First-principles data

When ordered LiSb0.5As0.5 in P212121 is calculated with an optimally tuned hybrid (PBE-based), the tuned share of exact exchange at short range is 20.0 % and the spread of the Wannier function that it's tuned on is 5.03 Å². We ran an optimally tuned hybrid (PBE-based) on RhO(OH) in Pmn21 and found that its tuned share of exact exchange at short range is 15.1 % and its spread of the Wannier function that it's tuned on is 2.69 Å². We ran an optimally tuned hybrid (PBE-based) on KAgI2 in Cmc21 and found that its tuned share of exact exchange at short range is 47.8 % and its spread of the Wannier function that it's tuned on is 2.35 Å². When Rb2AuNbS4 in P21/m is calculated with an optimally tuned hybrid (PBE-based), the tuned share of exact exchange at short range is 23.3 % and the spread of the Wannier function that it's tuned on is 2.52 Å². We ran an optimally tuned hybrid (PBE-based) on TlBa2NbO6 in Fm-3m and found that its tuned share of exact exchange at short range is 20.5 % and its spread of the Wannier function that it's tuned on is 1.66 Å². We ran an optimally tuned hybrid (PBE-based) on ordered Mg0.5Zn0.5Te in P-4m2 and found that its tuned share of exact exchange at short range is 39.2 % and its spread of the Wannier function that it's tuned on is 2.88 Å². We ran an optimally tuned hybrid (PBE-based) on InOI in Pmmn and found that its tuned share of exact exchange at short range is 40.7 % and its spread of the Wannier function that it's tuned on is 2.09 Å². We ran an optimally tuned hybrid (PBE-based) on InGeS in R-3m and found that its tuned share of exact exchange at short range is 26.6 % and its spread of the Wannier function that it's tuned on is 2.66 Å². We ran an optimally tuned hybrid (PBE-based) on HgAs2O6 in P63/mcm and found that its tuned share of exact exchange at short range is 25.4 % and its spread of the Wannier function that it's tuned on is 0.91 Å². We ran an optimally tuned hybrid (PBE-based) on Tl2MgSiSe4 in Cm and found that its tuned share of exact exchange at short range is 31.6 % and its spread of the Wannier function that it's tuned on is 5.46 Å². We ran an optimally tuned hybrid (PBE-based) on ordered Hg0.5Zn1.5GeS4 in C2 and found that its tuned share of exact exchange at short range is 30.2 % and its spread of the Wannier function that it's tuned on is 1.94 Å². We ran an optimally tuned hybrid (PBE-based) on ZnGa2GeN4 in P-42m and found that its tuned share of exact exchange at short range is 21.3 % and its spread of the Wannier function that it's tuned on is 1.48 Å². We ran an optimally tuned hybrid (PBE-based) on BaMg2N2 in P-3m1 and found that its tuned share of exact exchange at short range is 18.4 % and its spread of the Wannier function that it's tuned on is 2.03 Å². We ran an optimally tuned hybrid (PBE-based) on ScTaO2F4 in Amm2 and found that its tuned share of exact exchange at short range is 26.2 % and its spread of the Wannier function that it's tuned on is 1.02 Å². We ran an optimally tuned hybrid (PBE-based) on Na3Li2ReO6 in C2/m and found that its tuned share of exact exchange at short range is 22.1 % and its spread of the Wannier function that it's tuned on is 2.89 Å². When Rb2MoSe4 in Pnma is calculated with an optimally tuned hybrid (PBE-based), the tuned share of exact exchange at short range is 26.8 % and the spread of the Wannier function that it's tuned on is 2.67 Å².